DFT results

According to rev-vdW-DF2, the band of the symmetric Ge-H stretch of GeH3 bonded to Ge (2 modes per cell) at the reacting site after the step Ge2H6(g) → GeH3* + GeH3* (at the two atoms of one dimer (bare Ge and bare Ge)) on Si (001) (2×1 phase, H-capped elsewhere) (2.4 nm² cell) (remark: the product may have lower forms) has a harmonic wavenumber (intensity-weighted mean) of 2037 cm-1. At the DFT (PBEsol) level, the band of the Si-O stretch of OH bonded to Hf and Si (mixed with the bend of OH bonded to Si; one mode per cell) at the reacting site after the step O-H* + HfCl4 → O-HfCl3* + HCl on SiO₂ (amorphous, surface OH: 4.1 nm⁻²) (1.5 nm² cell) (remark: such values missed their lab check in r2SCAN+rVV10; one small patch, and a learned potential made the glass; the product may have lower forms) shows a harmonic wavenumber of 820 cm-1.